Calculated properties

At the r2SCAN+U level, Ni2K3AsO6 (C2/m, No. 12) shows an E_f of -1.52 eV per atom.

At the r²SCAN level, GaCuZr (Imm2, No. 44) shows an E_f of -0.51 eV per atom.

At the r²SCAN level, CrMo2Ta (P4mm, No. 99) shows an E_f of 0.01 eV per atom.

At the r²SCAN level, HfTi2InN (P4/mmm) shows an E_f of -0.94 eV per atom.

According to r²SCAN, PtRh2NiSc4 (R-3m, No. 166) has an E_f of -0.97 eV per atom.

At the r²SCAN level, Zr3Ti3Ge2Si (P-62m) shows an E_f of -0.85 eV per atom.

At the r²SCAN level, YMgPd4Al2 (R-3m) shows an E_f of -0.85 eV per atom.

According to r2SCAN+U+rVV10, Mn2AgK3Br8 (P-3m1, No. 164) has an E_f of -1.37 eV per atom.

At the r²SCAN level, Al15HfTb4 (R-3m, No. 166) shows an E_f of -0.44 eV per atom.

At the r²SCAN level, Ni5Co7 (Pmm2, No. 25) shows an E_f of 0.01 eV per atom.

According to r²SCAN, Mg9Y2La (R-3m, No. 166) has an E_f of -0.10 eV per atom.

At the r2SCAN+U level, Sr4Nb3VO12 (Im-3m) shows an E_f of -3.18 eV per atom.

At the r²SCAN level, Pt2RuNb (P4/mmm, No. 123) shows an E_f of -0.58 eV per atom.

According to r2SCAN+rVV10, TlSbBr6 (C2/c, No. 15) has an E_f of -0.61 eV per atom.

At the r2SCAN+rVV10 level, Pm2CeRb3S6 (C2/m, No. 12) shows an E_f of -2.14 eV per atom.

According to r2SCAN+U, FeP2O7 (P2_1/c, No. 14) has an E_f of -2.05 eV per atom.

According to r²SCAN, In3Sr3Ba (R-3m, No. 166) has an E_f of -0.45 eV per atom.

At the r²SCAN level, Al2Ni9Mn (P4/mmm, No. 123) shows an E_f of -0.34 eV per atom.

At the r2SCAN+rVV10 level, ZrSe2 (I4/m, No. 87) shows an E_f of -1.48 eV per atom.

At the r²SCAN level, Pt3PdCo4 (C2/m, No. 12) shows an E_f of -0.06 eV per atom.

According to r²SCAN, Zr2Pd2Cu2InGa (P-4m2) has an E_f of -0.54 eV per atom.

At the r²SCAN level, Nb3Hf2Ge4 (Pnma, No. 62) shows an E_f of -0.69 eV per atom.

At the r2SCAN+rVV10 level, TiRb2Br4F2 (I4/mmm, No. 139) shows an E_f of -2.30 eV per atom.

According to r²SCAN, Pd2Rh3Nb3 (Pmmm, No. 47) has an E_f of -0.41 eV per atom.

According to r2SCAN+rVV10, C12H14N4O2 (P21/c) has an E_f of -0.15 eV per atom.

At the r²SCAN level, MnWP2 (P6_3/mmc, No. 194) shows an E_f of -0.52 eV per atom.

According to r²SCAN, Ag8Au2Zn3 (P-1) has an E_f of 0.01 eV per atom.

According to r²SCAN, CaY2As2 (P4/mbm) has an E_f of -1.34 eV per atom.

At the r2SCAN+rVV10 level, PdLaSb (P6_3/mmc, No. 194) shows an E_f of -1.26 eV per atom.

At the r²SCAN level, Al3RhSc2 (P6_3/mmc, No. 194) shows an E_f of -0.82 eV per atom.

At the r²SCAN level, Sc2Ag3 (I4/mmm) shows an E_f of -0.26 eV per atom.

At the r²SCAN level, Sr2Mg4Ga3Al (P-4m2) shows an E_f of -0.26 eV per atom.